Calculated properties

ωB97M-V//ωB97X-D3(BJ) run on gaseous PtS2, name: platinum disulfide (remark: spin-contaminated) finished: energy change of the anion on relaxation from the neutral geometry = 0.04 eV
ωB97M-V//ωB97X-D3(BJ) run on gaseous Al(SH), name: (sulfanyl)aluminium (remark: more diffuse functions might bind the anion more) finished: energy change of the anion on relaxation from the neutral geometry = -0.08 eV
ωB97M-V//ωB97X-D3(BJ) run on gaseous NHMe, name: methylaminyl radical finished: energy change of the anion on relaxation from the neutral geometry = -0.08 eV
ωB97M-V//ωB97X-D3(BJ) run on gaseous Sr(C5Me5)2, name: bis(pentamethylcyclopentadienyl)strontium (remark: more diffuse functions might bind the anion more) finished: energy change of the anion on relaxation from the neutral geometry = -0.13 eV
ωB97M-V//ωB97X-D3(BJ) run on gaseous VH3, name: vanadium trihydride finished: energy change of the anion on relaxation from the neutral geometry = -0.34 eV
ωB97M-V//ωB97X-D3(BJ) run on gaseous PtOCl2, name: dichlorooxoplatinum (remark: a ground state's spin is unsure) finished: energy change of the anion on relaxation from the neutral geometry = -0.19 eV
ωB97M-V//ωB97X-D3(BJ) run on gaseous Mo(CO), name: carbonylmolybdenum (remark: a ground state's spin is unsure; spin-contaminated; not a one-electron transition, so may not be a spectrum's first strong band) finished: energy change of the anion on relaxation from the neutral geometry = -0.01 eV
ωB97M-V//ωB97X-D3(BJ) run on gaseous WHF, name: fluorohydridotungsten (remark: a ground state's spin is unsure) finished: energy change of the anion on relaxation from the neutral geometry = -0.09 eV
ωB97M-V//ωB97X-D3(BJ) run on gaseous Ru(NH2)2, name: diamidoruthenium (remark: a ground state's spin is unsure; a structure keeps a stray imaginary mode) finished: energy change of the anion on relaxation from the neutral geometry = -0.39 eV
ωB97M-V//ωB97X-D3(BJ) run on gaseous CrO2I2, name: diiododioxochromium finished: energy change of the anion on relaxation from the neutral geometry = -0.39 eV
ωB97M-V//ωB97X-D3(BJ) run on gaseous SnMe(NMe2)2, name: bis(dimethylamido)(methyl)tin finished: energy change of the anion on relaxation from the neutral geometry = -0.62 eV
ωB97M-V//ωB97X-D3(BJ) run on gaseous TiH2, name: titanium dihydride (remark: a ground state's spin is unsure; spin-contaminated) finished: energy change of the anion on relaxation from the neutral geometry = -0.06 eV
ωB97M-V//ωB97X-D3(BJ) run on gaseous FeCl(CO)4, name: tetracarbonylchloroiron finished: energy change of the anion on relaxation from the neutral geometry = -0.73 eV
ωB97M-V//ωB97X-D3(BJ) run on gaseous CoH(CO), name: carbonylhydridocobalt (remark: spin-contaminated) finished: energy change of the anion on relaxation from the neutral geometry = -0.24 eV
ωB97M-V//ωB97X-D3(BJ) run on gaseous MoH(CO)4, name: tetracarbonylhydridomolybdenum finished: energy change of the anion on relaxation from the neutral geometry = -0.83 eV
ωB97M-V//ωB97X-D3(BJ) run on gaseous RhOCl, name: chlorooxorhodium finished: energy change of the anion on relaxation from the neutral geometry = -0.61 eV
ωB97M-V//ωB97X-D3(BJ) run on gaseous FeCp(NH2), name: amido(cyclopentadienyl)iron finished: energy change of the anion on relaxation from the neutral geometry = -0.07 eV
ωB97M-V//ωB97X-D3(BJ) run on gaseous Co(iPr-amd), name: (N,N'-diisopropylacetamidinato)cobalt (remark: a ground state's spin is unsure) finished: energy change of the anion on relaxation from the neutral geometry = -0.11 eV
ωB97M-V//ωB97X-D3(BJ) run on gaseous InEt, name: ethylindium (remark: more diffuse functions might bind the anion more) finished: energy change of the anion on relaxation from the neutral geometry = -0.05 eV
ωB97M-V//ωB97X-D3(BJ) run on gaseous InBr3(SMe2), name: tribromo(dimethyl sulfide)indium finished: energy change of the anion on relaxation from the neutral geometry = -1.31 eV
ωB97M-V//ωB97X-D3(BJ) run on gaseous Ir(NMe2)2, name: bis(dimethylamido)iridium finished: energy change of the anion on relaxation from the neutral geometry = 0.00 eV
ωB97M-V//ωB97X-D3(BJ) run on gaseous V(O)H3, name: trihydridooxovanadium finished: energy change of the anion on relaxation from the neutral geometry = -0.46 eV
ωB97M-V//ωB97X-D3(BJ) run on gaseous InCl(NEtMe), name: chloro(ethylmethylamido)indium finished: energy change of the anion on relaxation from the neutral geometry = -1.08 eV
ωB97M-V//ωB97X-D3(BJ) run on gaseous NbOF, name: fluorooxoniobium (remark: a ground state's spin is unsure; spin-contaminated) finished: energy change of the anion on relaxation from the neutral geometry = -0.18 eV
ωB97M-V//ωB97X-D3(BJ) run on gaseous BCl(OH2), name: aquachloroboron (remark: the ion is at best metastable) finished: energy change of the anion on relaxation from the neutral geometry = -0.20 eV
ωB97M-V//ωB97X-D3(BJ) run on gaseous CrO3, name: chromium trioxide finished: energy change of the anion on relaxation from the neutral geometry = -0.27 eV
ωB97M-V//ωB97X-D3(BJ) run on gaseous HfCl(NH3), name: amminechlorohafnium (remark: a ground state's spin is unsure; more diffuse functions might bind the anion more) finished: energy change of the anion on relaxation from the neutral geometry = -0.03 eV
ωB97M-V//ωB97X-D3(BJ) run on gaseous ZrCl3, name: zirconium trichloride (remark: a ground state's spin is unsure) finished: energy change of the anion on relaxation from the neutral geometry = -0.09 eV
ωB97M-V//ωB97X-D3(BJ) run on gaseous Ru(MeCp)H, name: hydrido(methylcyclopentadienyl)ruthenium (remark: a ground state's spin is unsure) finished: energy change of the anion on relaxation from the neutral geometry = -0.18 eV
ωB97M-V//ωB97X-D3(BJ) run on gaseous ReO2, name: rhenium dioxide finished: energy change of the anion on relaxation from the neutral geometry = -0.02 eV
ωB97M-V//ωB97X-D3(BJ) run on gaseous RuCl2(CO)2, name: dicarbonyldichlororuthenium finished: energy change of the anion on relaxation from the neutral geometry = -1.17 eV
ωB97M-V//ωB97X-D3(BJ) run on gaseous TiF2Cl, name: chlorodifluorotitanium (remark: a ground state's spin is unsure) finished: energy change of the anion on relaxation from the neutral geometry = -0.27 eV